At the ωB97X-D3(BJ) level, gaseous Ti(MeCp)F3 (name: trifluoro(methylcyclopentadienyl)titanium) shows a zero-point energy of 3.287 eV.
At the DD-r²SCAN level, N on a lattice site in diamond cubic elemental silicon (net spin moment: 1 μB for charge 0, 0 μB for charge -1) shows a transition level above valence band (0/-1) of 0.93 eV and a transition level below conduction band (0/-1) of 0.21 eV.